Computed values

DFT (r2SCAN) gives wurtzite AlAs (space group P6$_3$mc) a refractive index n$_⊥$ for polarisation normal to c of 2.853 and a n (E ∥ c) of 2.910. In the lab, AlAs (F-43m) shows a refractive index of 3.2 (300 K) and a refractive index of 3.1 (at 676.6 nm).
DFT (r2SCAN) predicts that SiC (space group P6$_3$mc) has a refractive index n$_⊥$ for polarisation normal to c of 2.562 and a n (E ∥ c) of 2.603. As measured, SiC (phase not stated) has a refractive index of 2.68 (at 496 nm, in the basal plane) and a refractive index of 2.697 (single crystal, at 589 nm, along c, 298 K).
DFT (r2SCAN) gives Sr$_2$Al$_2$SiO$_7$ (space group P2$_1$) a refractive index with the optical electric field at polar angle 53° from the z-axis and azimuthal angle 180° from the x-axis of 1.674, a n (E ∥ b) of 1.675 and a refractive index with the optical electric field at polar angle 37° from the z-axis and azimuthal angle 0° from the x-axis of 1.676.